First-principles data

With MS1, we obtain for CaZnIn5 in P4/mmm a density of states within about 0.2 eV of the Fermi level of 0.381 states/eV per atom.

With HISS, we obtain for Cd3SnS4 in P4/mmm a density of states within about 0.2 eV of the Fermi level of 0.060 states/eV per atom.

Calculations on TaRhP in P$\bar{6}$2m with vdW-DF3-opt1 yield a density of states within about 0.2 eV of the Fermi level of 0.533 states/eV per atom.

Calculations on V$_{2}$MoCr in F$\bar{4}$3m ((001) plane strained biaxially by +3%, remaining dimensions unchanged) with DFT (LDA) yield a density of states within about 0.2 eV of the Fermi level of 0.898 states/eV per atom, a mean Fermi velocity of 4.823 10⁵ m/s, an energy relative to the unstrained cell of 39.20 meV/atom and a mean in-plane stress, positive in tension of 15.45 GPa.

Calculations on MgAg$_{2}$Al$_{2}$ in C2/m (at a pressure of 1.5 GPa) with DFT (r2SCAN) yield a density of states within about 0.2 eV of the Fermi level of 0.244 states/eV per atom.

Calculations on ScZrV$_{2}$Sb$_{2}$ in I4mm with DFT (PBEsol) yield a density of states within about 0.2 eV of the Fermi level of 0.540 states/eV per atom, a shear modulus (Hill average) of 56.93 GPa, a Young's modulus (Hill average) of 148.4 GPa, an elastic constant C11 of 167.1 GPa, an elastic constant C12 of 98.73 GPa and an elastic constant C13 of 97.36 GPa.

With rev-vdW-DF2, we obtain for PtSe2 in R-3m (at 2 GPa) a density of states within about 0.2 eV of the Fermi level of 0.108 states/eV per atom.

With hybrid DFT (HSE06), we obtain for MgZrPdAg in F-43m a density of states within about 0.2 eV of the Fermi level of 0.620 states/eV per atom and a mean Fermi velocity of 5.226 10⁵ m/s.